Computed values

Calculations on Ga2V2O7 (010) (C2/m) (4.3 Å slab) with PBEsol yield a magnetic moment of 0.17 μB per atom.
With PBEsol, we obtain for Pd5Ni7 (100) (C2/m) (11.7 Å slab) a magnetic moment of 0.56 μB per atom.
With r²SCAN, we obtain for VPt7 (I4/mmm) a magnetic moment of 0.16 μB per atom.
With PBEsol, we obtain for Mn3FeAu8Zn4 (Pm-3m) a magnetic moment of 0.91 μB per atom.
With PBEsol, we obtain for Cd2CoAs2O8 (P-1) a magnetic moment of 0.23 μB per atom.
With HSE12, we obtain for KFeMo2O8 (10-10) (P-3m1) (4.9 Å slab) a magnetic moment of 0.42 μB per atom.
With r²SCAN, we obtain for Rb2VF5 (Immm) a magnetic moment of 0.25 μB per atom.
Calculations on Co2Cu2Al (10-11) (R-3m) (4.4 Å slab) with HSEsol yield a magnetic moment of 0.76 μB per atom.
Calculations on a two-dimensional (2D) nanosheet of silver chromium thiophosphate (P2/c) (1L nanosheet) with HSE03 (remark: not the ground state) yield a magnetic moment of 0.30 μB per atom.
With PBEsol, we obtain for Co2Al (100) (Cmmm) (8.0 Å slab) a magnetic moment of 0.70 μB per atom.
Calculations on a (110) surface slab of Co2PtNi2 (thickness: approx. 7 Å, indexing: ordered cell, substitution: Al for outermost Pt) with r²SCAN yield a magnetic moment of 1.02 μB per atom.
With HSE06, we obtain for CaCoO (P42/mmc) a magnetic moment of 0.34 μB per atom.